First-principles data

CCSD(T)//ωB97X-D3(BJ) run on the gas-phase dissociative electron attachment e⁻ + SiF(SH) → SiF⁻ + SH (remark: not checked against measurements) finished: 0 K thermochemical limit for the reaction = 2.89 eV
PBE0-D3(BJ)//ωB97X-D3(BJ) run on Cl atom elimination from CoCl(CO)₂ upon gas-phase electron capture to leave the Co(CO)₂⁻ anion (remark: not checked against measurements; a ground state's spin is unsure) finished: 0 K thermochemical limit for the reaction = 3.04 eV
PBE0-D3(BJ)//ωB97X-D3(BJ) run on gas-phase dissociative electron attachment e⁻ + GeH3(iPr) → GeH2(iPr)⁻ + H (remark: not checked against measurements) finished: 0 K thermochemical limit for the reaction = 2.02 eV
r²SCAN-D4//ωB97X-D3(BJ) run on H-atom loss on electron ionization of gaseous SbH₂Cl (products: SbHCl⁺ + H + 2 e⁻) (remark: not checked against measurements) finished: 0 K thermochemical limit for the reaction = 11.19 eV
B2GP-PLYP-D3(BJ)//ωB97X-D3(BJ) run on MgCl + F⁺ + 2e⁻ channel in the electron ionization of gas-phase MgFCl (remark: not checked against measurements) finished: 0 K thermochemical limit for the reaction = 23.28 eV
PBE0-D3(BJ)//ωB97X-D3(BJ) run on the gas-phase dissociative ionization e⁻ + WCl5(OMe2) → WCl4(OMe2) + Cl⁺ + 2 e⁻ (remark: not checked against measurements) finished: 0 K thermochemical limit for the reaction = 15.75 eV
ωB97M-V//ωB97X-D3(BJ) run on Cl atom elimination from MgClBr upon gas-phase electron capture to leave the MgBr⁻ anion (remark: not checked against measurements) finished: 0 K thermochemical limit for the reaction = 3.07 eV
r²SCAN-D4//ωB97X-D3(BJ) run on the gas-phase ion-pair formation e⁻ + BH(NH2) → B(NH2)⁺ + H⁻ + e⁻ (remark: not checked against measurements) finished: 0 K thermochemical limit for the reaction = 11.23 eV
r²SCAN-D4//ωB97X-D3(BJ) run on gas-phase dissociative ionization e⁻ + SiCl(NMe2)3 → SiCl(NMe2)2 + NMe2⁺ + 2 e⁻ (remark: not checked against measurements; a ground state's spin is unsure; the ion is taken intact, though it has a lower isomer) finished: 0 K thermochemical limit for the reaction = 12.41 eV
PBE0-D3(BJ)//ωB97X-D3(BJ) run on RhClBr + Cl⁺ + 2e⁻ channel in the electron ionization of gas-phase RhCl₂Br (remark: not checked against measurements; a ground state's spin is unsure) finished: 0 K thermochemical limit for the reaction = 15.06 eV
r²SCAN-D4//ωB97X-D3(BJ) run on Cl atom elimination from RhClBr₂ upon gas-phase electron capture to leave the RhBr₂⁻ anion (remark: not checked against measurements; a ground state's spin is unsure) finished: 0 K thermochemical limit for the reaction = -0.85 eV
r²SCAN-D4//ωB97X-D3(BJ) run on NbCl₄(CO) + Cl⁺ + 2e⁻ channel in the electron ionization of gas-phase NbCl₅(CO) (remark: not checked against measurements) finished: 0 K thermochemical limit for the reaction = 16.04 eV
B2GP-PLYP-D3(BJ)//ωB97X-D3(BJ) run on the gas-phase dissociative electron attachment e⁻ + TeOF3 → TeOF2⁻ + F (remark: not checked against measurements) finished: 0 K thermochemical limit for the reaction = -0.35 eV
B2GP-PLYP-D3(BJ)//ωB97X-D3(BJ) run on the gas-phase dissociative ionization e⁻ + GeMe3(acac) → GeMe3 + acac⁺ (rearranged) + 2 e⁻, acac: acetylacetonato (remark: not checked against measurements) finished: 0 K thermochemical limit for the reaction = 11.80 eV
B2GP-PLYP-D3(BJ)//ωB97X-D3(BJ) run on gas-phase dissociative ionization e⁻ + AlEtCl → AlEt⁺ + Cl + 2 e⁻ (remark: not checked against measurements) finished: 0 K thermochemical limit for the reaction = 11.06 eV
B2GP-PLYP-D3(BJ)//ωB97X-D3(BJ) run on gas-phase dissociative ionization e⁻ + GaMe2(OH2) → GaMe2 + H2O⁺ + 2 e⁻ (remark: not checked against measurements) finished: 0 K thermochemical limit for the reaction = 12.76 eV
B2GP-PLYP-D3(BJ)//ωB97X-D3(BJ) run on gas-phase reaction e + AlCl₃(C₂H₄) → C₂H₄⁺ + AlCl₃ + 2e (remark: not checked against measurements) finished: 0 K thermochemical limit for the reaction = 10.82 eV
B2GP-PLYP-D3(BJ)//ωB97X-D3(BJ) run on O atom elimination from ZrO(OH) upon gas-phase electron capture to leave the Zr(OH)⁻ anion (remark: not checked against measurements; spin-contaminated) finished: 0 K thermochemical limit for the reaction = 7.47 eV
CCSD(T)//ωB97X-D3(BJ) run on electron-impact ion-pair formation of Zr⁺ and Br⁻ from gas-phase ZrBr (remark: not checked against measurements; a ground state's spin is unsure; an atom's spin-orbit lowering may be too small) finished: 0 K thermochemical limit for the reaction = 7.19 eV
CCSD(T)//ωB97X-D3(BJ) run on gas-phase dissociative ionization e⁻ + SeMe(CF3) → SeMe + CF3⁺ + 2 e⁻ (remark: not checked against measurements) finished: 0 K thermochemical limit for the reaction = 11.81 eV
PBE0-D3(BJ)//ωB97X-D3(BJ) run on gas-phase DEA reaction NbO(OH) + e⁻ → Nb(OH) + O⁻ (remark: not checked against measurements) finished: 0 K thermochemical limit for the reaction = 5.87 eV
r²SCAN-D4//ωB97X-D3(BJ) run on the gas-phase dissociative electron attachment e⁻ + Hf(OH)2 → Hf(OH)⁻ + OH (remark: not checked against measurements) finished: 0 K thermochemical limit for the reaction = 5.17 eV
CCSD(T)//ωB97X-D3(BJ) run on gas-phase dissociative ionization e⁻ + MoCp(OH) → MoCp + OH⁺ + 2 e⁻ (remark: not checked against measurements; some of this molecule's thresholds have a large triples correction) finished: 0 K thermochemical limit for the reaction = 18.40 eV
r²SCAN-D4//ωB97X-D3(BJ) run on the gas-phase dissociative electron attachment e⁻ + SiHF2I → SiF2I + H⁻ (remark: not checked against measurements) finished: 0 K thermochemical limit for the reaction = 3.07 eV